Calculated properties

Task: estimate the r2SCAN result for Y2O3 in Ia-3 (cubic bixbyite, relaxed uniaxial tension in the [100] direction).
Answer: elastic strain energy per atom under a tensile strain of 1% 0.7 meV per atom, elastic strain energy per atom under a tensile strain of 2.5% 4.4 meV per atom, elastic strain energy per atom under a tensile strain of 5% 18.1 meV per atom, elastic strain energy per atom under a tensile strain of 7.5% 41.6 meV per atom, elastic strain energy per atom under a tensile strain of 10% 75.3 meV per atom and elastic strain energy per atom under a tensile strain of 12.5% 119.4 meV per atom

Task: estimate the r2SCAN-D4//ωB97X-D3(BJ) result for the product complex of the gas-phase ligand exchange RhCl3 + GeH4 → RhHCl2 + GeH3Cl (singlet) (remark: not checked against measurements; a ground state's spin is unsure).
Answer: ΔH(298 K) relative to separated reactants -187.5 kJ mol⁻¹